DFT results

Compound	Space group	Case	Functional	Remark	Result
C (carbon)	Fd-3m	vacancy adjacent to an interstitial hydrogen atom (v(C)–H(i)), spin-polarized, total moment 2 μB at charge state -1 and 1 μB at charge state -2	HISS	such values missed their lab check	reorganization energy in charge state -1, from the optimized geometry of charge state -2 0.14 eV; Huang–Rhys factor in charge state -1, starting from the geometry of charge state -2 1.6; energy of the effective phonon mode at charge -1, 1D configuration coordinate for the -1/-2 transition 90 meV; reorganization energy in charge state -2, from the optimized geometry of charge state -1 0.14 eV; Huang–Rhys factor in charge state -2, starting from the geometry of charge state -1 1.6; energy of the effective phonon mode at charge -2, 1D configuration coordinate for the -1/-2 transition 91 meV
hydroxylated HfO2(-111) of the monoclinic phase, with 2.3 terminal and 2.3 bridging OH groups per nm²	-	reaction O-H* + NbCl5 → O-NbCl4* + HCl (first ligand exchange), in-plane supercell area of 1.31 nm²	r²SCAN+rVV10	other bonds change too; the saddle covers only part of the step	zero-point energy correction to the activation barrier from the adsorbed state -0.01 eV; ΔZPE‡ relative to the separated reactants 0.02 eV
θ-alumina	C2/m	fluorine-on-oxygen substitution adjacent to a magnesium-on-aluminum substitution (F(O)–Mg(Al)), charge -1, spin 1/2, on the O site with 3 Al at a mean 1.83 Å and the Al site with 6 O at a mean 1.93 Å, about C1 symmetry, nucleus: Mg with 5 O at 1.97 to 2.16 Å and 1 F at 2.14 Å, part of the defect, 3.23 Å from the atom with the most spin	HSE06	this charge is never the stable one	²⁵Mg quadrupolar coupling constant CQ 11.1 MHz; nuclear quadrupole coupling asymmetry η 0.47; net unpaired spin inside the atomic Voronoi polyhedron 0.024 electrons; site-projected net spin of s character (PAW sphere) 0.001 electrons; integrated p spin density inside the atomic PAW sphere 0.001 electrons; d contribution to the site's PAW-sphere spin magnetisation 0.001 electrons
AlN (aluminum nitride)	-	zinc-on-aluminum substitution adjacent to an interstitial hydrogen atom (Zn(Al)–H(i)), spin-polarized, total moment 1 μB at charge state -1 and 0 μB at charge state -2	DD-r²SCAN	one charge is never the lowest (negative U); the pair isn't bound at some charges; from an extrapolated curve; such barriers missed their lab check, and real ones can be far lower	classical hole-capture energy barrier from the crossing of the configuration-coordinate curves, initial charge -2 1.45 eV